Calculated properties

formula	case	method	remark	lowest principal static dielectric constant	median eigenvalue of the static permittivity tensor εs	static dielectric constant κ along the highest-permittivity principal axis
perovskite SrHfO3 with 2 substitutional Er_Hf and 1 V_O in 8 formula units	lowest arrangement found, stress-free, space group Pm, pseudocubic axes a ≤ b ≤ c, single domain at 0 K and fixed strain	r2SCAN+rVV10 with PBEsol's Born charges and ε∞	this method missed its lab check	22.6	25.7	29.3
8-formula-unit BaTiO3 perovskite supercell with 4 Sr substituted for Ba and 4 Zr for Ti	one quasi-random cell, stress-free, space group P1, pseudocubic axes a ≤ b ≤ c, single domain at 0 K and fixed strain	r2SCAN+rVV10 with PBEsol's Born charges and ε∞	this method missed its lab check; the cell is polar, so this may be a frozen ferroelectric's response	55.9	58.5	68.2
perovskite BaZrO3 with 1 Si for Zr in 8 formula units	stress-free, space group P1, pseudocubic axes a ≤ b ≤ c, single domain at 0 K and fixed strain	GGA-PBEsol	the same calculation in r2SCAN+rVV10 missed its lab check; functionals disagree over twofold along one direction; functionals disagree on how polar it is; the cell is polar, so this may be a frozen ferroelectric's response; its symmetry isn't settled	60.7	66.3	72.9
Ba- and O-deficient BaZrO3 perovskite (1 V_Ba and 1 V_O in 8 formula units)	lowest arrangement found, stress-free, space group Amm2, pseudocubic axes a ≤ b ≤ c, single domain at 0 K and fixed strain	GGA-PBEsol	the same calculation in r2SCAN+rVV10 missed its lab check	37.8	40.2	42.8
rutile TiO2 with 1 Pb for Ti and 2 interstitial H in 16 formula units	lowest arrangement found, stress-free, space group P1, the ideal rutile cell's axes a ≤ b, single domain at 0 K and fixed strain	r2SCAN+rVV10 with PBEsol's Born charges and ε∞	this method missed its lab check; the rutile cell can't hold a distortion that may lower it; undoped rutile TiO2 comes out much too soft	107	115	169
rutile-phase TiO2 containing 2 La and 1 W in place of Ti atoms per 16 formula units	lowest arrangement found, stress-free, space group P1, the ideal rutile cell's axes a ≤ b, single domain at 0 K and fixed strain	LDA	the same calculation in r2SCAN+rVV10 missed its lab check; the rutile cell is partly reconstructed; the rutile cell can't hold a distortion that may lower it; the cell is polar, so this may be a frozen ferroelectric's response; undoped rutile TiO2 comes out much too soft	29.8	57.4	69.4
rutile cell of 16 TiO2 formula units with substitution of 1 Gd for Ti and 1 F for O	lowest arrangement found, stress-free, space group Cm, the ideal rutile cell's axes a ≤ b, single domain at 0 K and fixed strain	LDA	the same calculation in r2SCAN+rVV10 missed its lab check; the rutile cell can't hold a distortion that may lower it; the cell is polar, so this may be a frozen ferroelectric's response; undoped rutile TiO2 comes out much too soft	79.1	133	227
8-formula-unit SrZrO3 perovskite supercell with 1 Na substituted for Sr and 1 F for O	lowest arrangement found, stress-free, space group Pm, pseudocubic axes a ≤ b ≤ c, single domain at 0 K and fixed strain	LDA	the same calculation in r2SCAN+rVV10 missed its lab check; the cell is polar, so this may be a frozen ferroelectric's response	28.3	30.9	34.4
(Sc, Nb) co-doped BaZrO3 perovskite (1 Sc and 1 Nb on Zr sites per 8 f.u.)	lowest arrangement found, stress-free, space group C2/m, pseudocubic axes a ≤ b ≤ c, single domain at 0 K and fixed strain	r2SCAN+rVV10 with PBEsol's Born charges and ε∞	this method missed its lab check; its symmetry isn't settled	49.7	68.6	69.3
Be-alloyed rock-salt ZnO containing 4 Be in place of Zn per 16 formula units	one quasi-random cell, stress-free, space group P1, pseudocubic axes a ≤ b ≤ c, single domain at 0 K and fixed strain	LDA	the same calculation in r2SCAN+rVV10 missed its lab check; the rock-salt cell is probably only metastable; the rock-salt cell is far from its ideal form; functionals give different forms of the rock-salt cell	14.1	14.9	20.3
rutile-phase TiO2 containing 1 Bi and 1 Ta in place of Ti atoms per 16 formula units	lowest arrangement found, stress-free, space group P1, the ideal rutile cell's axes a ≤ b, single domain at 0 K and fixed strain	r2SCAN+rVV10 with PBEsol's Born charges and ε∞	this method missed its lab check; the rutile cell can't hold a distortion that may lower it; a very soft mode makes the permittivity uncertain along one axis; functionals disagree on how polar it is; the cell is polar, so this may be a frozen ferroelectric's response; undoped rutile TiO2 comes out much too soft	154	224	530
RP Sr4Hf3O10	(001) film at +2% biaxial strain, space group P21/c, the ideal Ruddlesden-Popper cell's axes a ≤ b, single domain at 0 K and fixed strain	GGA-PBEsol	not checked against measurements; the Ruddlesden-Popper cell can't hold tilts that may lower it	18.8	30.4	54.8
NaCl-type MgO–ZnO superlattice with (110) orientation	3 and 1 cation planes in turn, stress-free, space group Pmmm, pseudocubic axes a ≤ b, single domain at 0 K and fixed strain	LDA	not checked against measurements; r2SCAN+rVV10 misses the rise in permittivity seen in real (Be,Mg)O films	11.5	11.8	12.6
rutile cell of 16 TiO2 formula units with substitution of 1 Bi for Ti and 1 F for O	lowest arrangement found, stress-free, space group Fmm2, the ideal rutile cell's axes a ≤ b, single domain at 0 K and fixed strain	r2SCAN+rVV10 with PBEsol's Born charges and ε∞	this method missed its lab check; the rutile cell can't hold a distortion that may lower it; a very soft mode makes the permittivity uncertain along one axis; functionals disagree on whether it's polar; the cell is polar, so this may be a frozen ferroelectric's response; undoped rutile TiO2 comes out much too soft	39.8	421	475
Ruddlesden-Popper Sr5Ti4O13 with 1 Al for Ti and 1 Nb for Ti in 2 formula units	lowest arrangement found, stress-free, space group C2, the ideal Ruddlesden-Popper cell's axes a ≤ b, single domain at 0 K and fixed strain	r2SCAN+rVV10 with PBEsol's Born charges and ε∞	this method missed its lab check	32.4	135	138
(110)-oriented BaTiO3/BaZrO3 perovskite superlattice	3 and 1 cation planes in turn, stress-free, space group Pmm2, pseudocubic axes a ≤ b, single domain at 0 K and fixed strain	LDA	the same calculation in r2SCAN+rVV10 missed its lab check; the cell is polar, so this may be a frozen ferroelectric's response	26.3	122	143